formula	functional	remark	shortest O–Rh bond length between adsorbate and surface [Å]	shortest P–Rh bond length between adsorbate and surface [Å]	r(O–P) within the adsorbate [Å]	longest P–F bond in the adsorbed species [Å]
POF3 on Rh(211)	rev-vdW-DF2	some starts fell apart, so it may be short-lived	2.06	2.29	1.78	1.66